Computed values

r2SCAN meta-GGA predicts that a random mixed crystal of LuNb₀.₃₅Ta₀.₆₅O₄ [C2/c] has a mixing energy of 0.3 meV/atom, an interaction parameter of 0.007 eV per shared site, a density of 9.10 g/cm³ and a volume above Vegard's law of 0.0 %. r2SCAN meta-GGA predicts that a random mixed crystal of Hf₀.₂₅Sc₀.₇₅Ge₂ [Cmcm] has a mixing energy of -11.5 meV/atom, an interaction parameter of -0.184 eV per shared site, a density of 6.80 g/cm³ and a volume above Vegard's law of -0.3 %.